Sc4Ag2HgAl in No. 166, in the unit cell of Sc4Ag2ZnAl / HSE06 / calculated bandgap: 0.00 eV
PtS in No. 186 / LDA / calculated bandgap: 0.00 eV [lab value: PtS (P42/mmc): optical gap = 0.8 eV (300 K, direct)]